Simulation summary

Calculations on Sc2WMo (P4mm) with hybrid DFT (HSE06) yield a DOS within ~0.2 eV of EF of 0.526 states/eV per atom and a mean Fermi speed of 4.324 10⁵ m/s. Calculations on Cd2V2O7 (C2/m) with mBJ yield a theoretical lowest direct bandgap of 3.608 eV.